Calculated properties

| formula | space group | system | method | remark | result | observed |
|---|---|---|---|---|---|---|
| Ti8C5 | R-3m | - | DFT-LDA | - | density of states within about 0.4 eV of the Fermi level 0.513 states/eV per atom | - |
| W3ReS2Se6 | Pm | +1% equibiaxial strain in (001) | DFT-LDA | - | density of states within about 0.4 eV of the Fermi level 0.211 states/eV per atom | - |
| NbGaBi | Cc | - | GGA-PBE | - | density of states within about 0.4 eV of the Fermi level 0.576 states/eV per atom | - |
| NbAsP | Cm | uniaxial [010] strain of -2.25% | GGA-PBEsol | - | density of states within about 0.4 eV of the Fermi level 0.162 states/eV per atom; energy relative to the unstrained cell 6.064 meV/atom; uniaxial stress, positive in tension -4.941 GPa | - |
| Rh6B2Sn5 | P-62m | uniaxial [11-20] strain of +0.8% | GGA-PBE | - | density of states within about 0.4 eV of the Fermi level 0.308 states/eV per atom | - |
| Co3NiSi8 | C2/m | +3% equibiaxial strain in (100) | r2SCAN meta-GGA | - | density of states within about 0.4 eV of the Fermi level 0.268 states/eV per atom; energy relative to the unstrained cell 26.44 meV/atom; mean in-plane stress, positive in tension 10.72 GPa | - |
| ordered AlP0.5Sb0.5 | P3m1 | lattice parameters set to Al2PAs values | optB88-vdW | - | density of states within about 0.4 eV of the Fermi level 0.062 states/eV per atom | - |
| Ru4Pt2NiAl7 | P4mm | +1.2% uniaxial strain along [110] | r2SCAN meta-GGA | - | density of states within about 0.4 eV of the Fermi level 0.419 states/eV per atom; energy relative to the unstrained cell 1.802 meV/atom; uniaxial stress, positive in tension 3.619 GPa | - |
| zeta phase FeZn13 | - | +0.5% equibiaxial strain in (001) | r²SCAN+rVV10 | - | density of states within about 0.4 eV of the Fermi level 0.285 states/eV per atom | - |
| TiNb5C5 | Cm | - | GGA-PBE | - | density of states within about 0.4 eV of the Fermi level 0.296 states/eV per atom | - |
| Co2SiO4 | Fd-3m | - | rSCAN | - | density of states within about 0.4 eV of the Fermi level 0.539 states/eV per atom; spin polarisation near the Fermi level -99.91 %; largest spin moment on one atom 2.675 μB | Co2SiO4 (Pnma): ordered moment = 3.87 μB (single crystal, for Co, 2.5 K, Co1 (4a) site, neutron diffraction) |
| TaVSi4 | C222 | - | r2SCAN meta-GGA | - | density of states within about 0.4 eV of the Fermi level 0.360 states/eV per atom; energy relative to the P2 order -1.781 meV/atom | - |
| Fe3CoNi8 | P2/m | - | r2SCAN meta-GGA | - | density of states within about 0.4 eV of the Fermi level 0.525 states/eV per atom; spin polarisation near the Fermi level -47.69 %; largest spin moment on one atom 3.088 μB | - |
| Ti2Ni | Fd-3m | - | GGA-PBE | doubtful: the average over energy may be far from the value at the Fermi level itself, and can even change the other way | density of states within about 0.4 eV of the Fermi level 1.462 states/eV per atom | - |
| InB5As6 | Amm2 | - | DFT-LDA | - | density of states within about 0.4 eV of the Fermi level 0.088 states/eV per atom | - |
| PtCrO2 | C2/m | uniaxial [001] strain of +1.2% | DFT-LDA | - | density of states within about 0.4 eV of the Fermi level 0.230 states/eV per atom; largest spin moment on one atom 2.371 μB | - |
| PtCoNi2Si8 | Cm | - | GGA-PBE | - | density of states within about 0.4 eV of the Fermi level 0.201 states/eV per atom | - |
| Ti2TaWAl8 | Imm2 | uniaxial [100] strain of +0.75% | GGA-PBEsol | - | density of states within about 0.4 eV of the Fermi level 0.502 states/eV per atom; energy relative to the unstrained cell 0.414 meV/atom; uniaxial stress, positive in tension 1.137 GPa | - |
| Ta2CrC2 | R-3m | spin-unpolarized | DFT-LDA | - | density of states within about 0.4 eV of the Fermi level 0.847 states/eV per atom | - |
| Hf2Zr5N7 | R-3m | -1.5% equibiaxial strain in (0001) | DFT-LDA | - | density of states within about 0.4 eV of the Fermi level 0.316 states/eV per atom | - |
| Al2NP | Amm2 | - | DFT-LDA | - | density of states within about 0.4 eV of the Fermi level 0.051 states/eV per atom | - |
| Hf4Zr2C3N3 | Cm | +2.4% equibiaxial strain in (010) | RPBE | - | density of states within about 0.4 eV of the Fermi level 0.236 states/eV per atom | - |
| BaHfNi4Al6 | P6/mmm | -3% uniaxial strain along [1-100] | DFT-LDA | - | density of states within about 0.4 eV of the Fermi level 0.557 states/eV per atom | - |
| MoRu11 | R32 | - | r²SCAN+rVV10 | - | density of states within about 0.4 eV of the Fermi level 0.859 states/eV per atom | - |
| HgBa2Ca2Cu3O8 | P4/mmm | - | GGA-PBE | doubtful | density of states within about 0.4 eV of the Fermi level 0.152 states/eV per atom | - |
| PtNi3Si4 | Pmc2_1 | - | GGA-PBE | - | density of states within about 0.4 eV of the Fermi level 0.294 states/eV per atom | - |
| AlB7P8 | Imm2 | at a pressure of 1.5 GPa | PBE+D3(BJ) | - | density of states within about 0.4 eV of the Fermi level 0.064 states/eV per atom | - |
| CdI2-type FeI2 | - | -1.5% equibiaxial strain in (0001) | rev-vdW-DF2 | doubtful: the average over energy may be far from the value at the Fermi level itself, and can even change the other way | density of states within about 0.4 eV of the Fermi level 1.064 states/eV per atom | - |
| NbMo2TaS8 | P-6m2 | at a pressure of 4 GPa | LDA (VWN) | doubtful | density of states within about 0.4 eV of the Fermi level 0.350 states/eV per atom | - |
| W2SnMoSe4Te4 | Cm | +2% equibiaxial strain in (100) | r²SCAN+rVV10 | - | density of states within about 0.4 eV of the Fermi level 0.235 states/eV per atom | - |
| W2Re2S3Se5 | P3m1 | - | SCAN | - | density of states within about 0.4 eV of the Fermi level 0.410 states/eV per atom | - |
| Pd4Au3Ag2Sn3 | P-3m1 | +2.4% equibiaxial strain in (11-20) | rev-vdW-DF2 | - | density of states within about 0.4 eV of the Fermi level 0.410 states/eV per atom | - |